Calculations on Li2AuCoO4 [Pm] with LDA yield a largest spin moment on one atom of 1.452 μB.
With PET-OMat-S (machine-learned potential), we obtain for AgAl2AsSe2 [I-4m2] an elastic constant C44 of 27.95 GPa, a Poisson's ratio (Hill average) of 0.314, a longitudinal speed of sound in a polycrystal of 4.430 km/s, a transverse speed of sound in a polycrystal of 2.308 km/s and an elastic Debye temperature of 263.7 K.
With HSE, we obtain for Cs2K2Mg4SbAs3 [I4mm] ((001)-plane biaxial strain: -1.5%) a lowest optical phonon at the zone centre (negative if imaginary) of 50.58 cm⁻¹.
Calculations on KScPo2 [P63/mmc] with GGA-PBEsol yield a hole mass (harmonic mean over directions) of 0.223 m_e, a shear modulus (Hill average) of 16.49 GPa, a Young's modulus (Hill average) of 41.52 GPa, an elastic constant C11 of 51.04 GPa and an elastic constant C12 of 19.14 GPa.